{"formula": "yttrium scandium gallium oxide (YScGa2O6)", "sg": "P-3", "xc": "DD-RSH-CAM", "computed electronic band gap [eV]": 5.88}
{"formula": "Cs4Rb2SbP", "sg": "P-6m2", "xc": "r²SCAN", "hole effective mass (harmonic mean over directions) [m_e]": 1.474, "arithmetic mean of the Voigt and Reuss shear moduli [GPa]": 4.79, "modulus of elasticity (Hill average) [GPa]": 12.61, "C11 [GPa]": 18.68, "C12 [GPa]": 10.13}